ligand substitution reaction [Ga(H2O)6]³⁺ + C3H3NS → [Ga(C3H3NS)(H2O)5]³⁺ + H2O in water, ligand, in any protonation state: thiazole | LC-ωPBE-D3(BJ)/SMD//B3LYP-D4 with no outer waters (remark: the same calculation in ωB97M-V/SMD missed its lab check; the method's mean absolute error on like measurements is 8.8 log units) | log10 of the association constant at 25 °C 3.6